Calculated properties

Within GGA-PBEsol, GaRe₂C (P6₃/mmc) (at p = 5 GPa) is found to have an electronic density of states near the Fermi level (within about 0.2 eV) of 0.786 states/eV per atom.